Simulation summary

Compound; Symmetry; Functional; Remark; Electronic DOS in a window of about ±0.4 eV centered on the Fermi energy [states/eV per atom]; Spin polarisation of the electronic states near the Fermi level [%]; Maximum local spin moment [Bohr magnetons]; Orbital moment m_orb of the most strongly magnetic element [Bohr magnetons]
Fe5Al3; Cmmm; r2SCAN; doubtful: it relaxed to a cell whose proportions differ from the given one's by over 8%; 0.648; -43.12; 2.811; 0.061